{"compound": "breakup of surface-bound (CH3)2NNH2 into adsorbed N(CH3)2 and NH2 fragments on the (0001) face of ruthenium already carrying 9.8 CO per square nanometer", "system": "1.02 nm² cell", "method": "rev-vdW-DF2", "remark": "the layer rearranges into a higher form than its reference, and a lower one may exist", "d(N–N) at the saddle point for the bond being cleaved [Å]": 2.33, "imaginary frequency of the transition state (magnitude, rigid slab) [cm-1]": 154, "net Bader charge of the adsorbate at the transition state [e]": -0.03, "ΔZPE‡ (forward) [eV]": -0.13}
{"compound": "a 2-atom Ni cluster on monolayer 1T-PtSe2", "system": "lowest form found, unreacted with the surface", "method": "rev-vdW-DF2", "remark": "the same calculation in r2SCAN+rVV10 missed its lab check; rests on an intact structure that is metastable against reacting with the surface; a cluster changed between flat and heaped in this method", "cluster binding energy per atom vs. separated adatoms on the surface (positive = bound) [eV]": 0.06, "E_(N−1) + E1 − EN (adsorbed clusters and isolated adatom) [eV]": 0.12, "E_form per atom (vs. bulk metal) [eV]": 1.87}